Simulation summary

| formula | case | functional | remark | free energy of the adduct INT4 relative to the isolated reactants at 25 °C [kJ/mol] |
|---|---|---|---|---|
| water-induced Si–O bond scission in aqueous Si(OSiH3)2F-OSiH3 (a molecular model of SiO2) | 3 further explicit waters, in pure water, associative path | DLPNO-CCSD(T)/CBS//B3LYP-D4 plus ωB97M-V/SMD solvation | this method missed its lab check | 63.5 |